Simulation summary

B20 NiSi(001), 4.5 Å thick film by DFT-PBEsol -> average distance from each atom to its closest neighbor 2.275 angstrom, slab thickness between the outermost nuclei 2.833 angstrom, minimum interatomic distance 2.257 angstrom
TaS₂, neutral Va_Ta defect in a sheet, 36-atom supercell by DFT (r2SCAN) -> E_vac − E_F 5.3 eV
HfSSe (P2₁/m, monoclinic), ultrathin sheet, 1 ML by r2SCAN+D3(BJ) -> energy of cleavage 0.3 J/m2
NbTaO4 (Cm) by PBE+D3(BJ) -> mean interlayer distance 4.877 angstrom
GeBi2Se2Te2 (R-3m), (10-11) surface, 10.7 Å film by optB88-vdW -> surface formation energy 0.3 J/m2
Ga₄AlAs₅(100) (I-4, tetragonal), 4.5 Å thick film by DFT-PBEsol -> surface formation energy 1.1 J/m2
Co₃Cu₂(001) (C2/m, monoclinic), 3.9 Å thick film by DFT-PBE -> net spin moment 1.0 μB per atom
CdZnTe₂(11-20) (R3m, rhombohedral), 6.8 Å thick film by PW91 -> VBM depth below vacuum 5.3 eV
Tl₂O (R-3m, rhombohedral), ultrathin sheet, 3 ML by r2SCAN+D3(BJ) -> E_vac − E_CBM 3.9 eV
GeSiCSn(11-20) (R3m, rhombohedral), 7.4 Å thick film by DFT-PBEsol -> surface formation energy 1.2 J/m2
NaPt₂Se₃ (P6₃mc, hexagonal), neutral Va_Pt defect (4-fold site), pure-element reservoirs, 24-atom supercell by DFT-PBE (remark: doubtful: it includes the strain energy of another functional's geometry) -> formation energy 1.6 eV
Zn₂SnGeO₆ (Ima2, orthorhombic) by MACE-MPA-0 (machine-learned potential) -> highest zone-center phonon frequency of the computed cell 845.4 1/cm
TiCo₂Mn(110) (Fm-3m, cubic), 8.0 Å thick film by DFT (LDA) -> E_vac − E_F 4.8 eV
Co₂Ta₅NbS₁₂ (P321, trigonal) by PET-OMat-S (machine-learned potential) -> volume 17 Å3/atom
CaCo2As2, (101) film, about 11 Å thick (on the ordered crystal's own axes), with Ge for the outermost As by DFT-PBE -> N(E) within ~0.2 eV of E_F 1.051 states/eV per atom
tetragonal scheelite BiVO₄(001), 11.6 Å thick film by PBE+U -> E_vac − E_CBM 4.7 eV